HSE06 predicts that the (001) surface of Ca2Pd2Au3 in C2/m (12.8 Å thick) has a N(E) within ~0.2 eV of EF of 0.289 states/eV per atom.
PBEsol predicts that the (110) surface of Heusler ZrNi2In in Fm-3m (4.4 Å thick) has a calculated electronic band gap of 0.0 eV.
HISS gives the (110) surface of Ca3ZrPd4 in P4/mmm (12.0 Å thick) (remark: doubtful: it includes the strain energy of another functional's geometry) a surface energy γ of 0.8 J m⁻².
PBEsol gives a substitutional Ga impurity at the Ni site (GaNi) in Ti2Pt2NiCuAl2 in P-4m2 (1 of 4 replaced) an energy of substitution of 0.6 eV.